The (001) surface of Au4Sn2Bi3 (space group C2/m) (8.1 Å film) was studied in DFT-r2SCAN (remark: doubtful), where its near-Fermi-level density of states (DOS, window half-width ≈ 0.2 eV) equals 0.388 states/eV per atom.